[PBE] R8 Si (space group R-3): lattice constant a = 9.446 Å, cell parameter along the c axis = 5.657 Å, density = 2.561 g/cm3, mean nearest-neighbour distance = 2.365 Å, closest contact distance among atoms other than hydrogen = 2.360 Å; vs measured: Si (Fd-3m): density = 2329 kg/m³, or 2.329 g/cm³ (293 K)
[LDA] trigonal Al2AsP (space group P3m1), point defect Cd_{Al} (site 5 of 6), 1 in 18: lattice constant a = 3.919 Å, cell parameter along the c axis = 19.37 Å, average bond length at the dopant site (4 nearest neighbors) = 2.555 Å, atomic volume change ΔΩ/Ω0 = 0.818 %
[rev-vdW-DF2] trigonal WMoSe3Te (space group P3m1): lattice constant a = 3.361 Å, cell parameter along the c axis = 13.29 Å
[rev-vdW-DF2] orthorhombic PdSeS (space group Pca2_1): lattice constant a = 5.681 Å, cell parameter along the c axis = 5.773 Å
[PBEsol] MgZn2O3 (space group P63mc): lattice constant a = 3.256 Å, cell parameter along the c axis = 15.50 Å
[PBE] hexagonal ReFe3 (space group P6_3/mmc): lattice constant a = 5.083 Å, cell parameter along the c axis = 4.048 Å, density = 12.97 g/cm3, mean nearest-neighbour distance = 2.490 Å, shortest interatomic contact = 2.480 Å
[r2SCAN+rVV10] rhombohedral GeSb2Te4 (space group R3m): lattice constant a = 4.241 Å, cell parameter along the c axis = 42.02 Å, density = 6.290 g/cm3, mean nearest-neighbour distance = 2.964 Å, mean spacing of neighbouring layers = 14.01 Å; vs measured: GeSb2Te4 (stable, layered, R-3m): density = 6.467 g/cm³ (calculated from lattice parameters)
[PBE] rhombohedral Cd5SSe4 (space group R3m), point defect Al_{Cd} (site 1 of 5), 20% Al: lattice constant a = 4.355 Å, cell parameter along the c axis = 52.00 Å, average bond length at the dopant site (4 nearest neighbors) = 2.520 Å, atomic volume change ΔΩ/Ω0 = -1.992 %